## Ti2ZnAl3, (100) film, about 8 Å thick (on the ordered crystal's own axes), with Ga for the outermost Al
DFT-HSE06 results
theoretical energy band gap: 0.00 eV

## AlCd<sub>2</sub>CuSe<sub>4</sub> (space group I-4, #82)
B3PW91 results
theoretical energy band gap: 1.87 eV

## AgPd<sub>3</sub>Te (space group P2<sub>1</sub>/m, #11), (010) surface, t<sub>film</sub> = 4.7 Å
DFT-r2SCAN results
theoretical energy band gap: 0.00 eV

## Rb2PdH4 (space group I4/mmm), (100) surface, 15.0 Å film
PBEsol+DMFT results
remark: doubtful: differences from other cells or methods may come from unequal k-meshes, smearings or other settings
theoretical energy band gap: 2.44 eV

## L10 HgPt, (110) surface, t<sub>film</sub> = 16.8 Å
DFT-HSE06 results
theoretical energy band gap: 0.00 eV

## MgCu2Se2 (space group R-3m), (11-20) surface, 7.8 Å film
optB86b-vdW results
theoretical energy band gap: 0.77 eV

## CoNiPtSi3 (space group Pm)
DFT-HSE06 results
theoretical energy band gap: 0.00 eV

## HfPt<sub>2</sub>S<sub>6</sub> (space group R-3, #148), sheet, 1 layer thick
DFT (LDA) results
theoretical energy band gap: 1.46 eV

## C<sub>2</sub>CuNa (space group P4/mmm, #123), (110) surface, t<sub>film</sub> = 13.1 Å
DFT-HSE06 results
theoretical energy band gap: 2.43 eV

## In3AlN3P (space group P3m1), (11-20) surface, 7.1 Å film
HSE12 results
theoretical energy band gap: 1.51 eV

## Ag<sub>2</sub>BaTe<sub>2</sub> (space group Pnma, #62), (010) surface, t<sub>film</sub> = 4.6 Å
DFT-HSE06 results
theoretical energy band gap: 2.23 eV

## Au<sub>4</sub>CuGa (space group Cmmm, #65), (010) surface, t<sub>film</sub> = 10.9 Å
vdW-DF-C09 results
theoretical energy band gap: 0.00 eV

## AgCoHf<sub>4</sub> (space group P4/mmm, #123), (110) surface, t<sub>film</sub> = 6.7 Å
DFT-HSE06 results
theoretical energy band gap: 0.00 eV

## CoNi (space group Pnma, #62), (010) surface, t<sub>film</sub> = 7.9 Å
DFT-PBEsol results
theoretical energy band gap: 0.00 eV

## Ge<sub>3</sub>Pb<sub>4</sub>SiSr<sub>4</sub> (space group Pm, #6)
DFT-r2SCAN results
theoretical energy band gap: 0.00 eV

## CHf<sub>2</sub>Se MAX phase, (11-20) surface, t<sub>film</sub> = 5.1 Å
DFT-HSE06 results
theoretical energy band gap: 0.00 eV

## NNi<sub>6</sub>Pd<sub>2</sub>, (111) film, roughly 8 angstroms thick, using the ordered phase's crystallographic axes, outermost nickel atoms replaced by cobalt
DFT-HSE06 results
theoretical energy band gap: 0.00 eV

## C<sub>2</sub>Ta<sub>3</sub> (space group R-3c, #167), (0001) surface, t<sub>film</sub> = 9.9 Å
TM results
theoretical energy band gap: 0.00 eV

## LiGdS2 (space group R-3m)
DFT-HSE06 results
theoretical energy band gap: 2.47 eV

## CaPt2AlSi (space group P4/nmm), (100) surface, 12.4 Å film
DFT-HSE06 results
theoretical energy band gap: 0.00 eV

## Co<sub>6</sub>Fe<sub>6</sub>NiPd (space group Amm2, #38)
DFT-r2SCAN results
theoretical energy band gap: 0.00 eV

## IMgSbSe<sub>2</sub> (space group C2/m, #12), (010) surface, t<sub>film</sub> = 8.1 Å
DFT-HSE06 results
theoretical energy band gap: 2.34 eV

## double perovskite CoFeLa<sub>2</sub>O<sub>6</sub> (space group R-3, #148)
HSE12 results
theoretical energy band gap: 3.82 eV

## Lu3Ru2Ni (space group P4/mmm)
DFT-r2SCAN results
theoretical energy band gap: 0.00 eV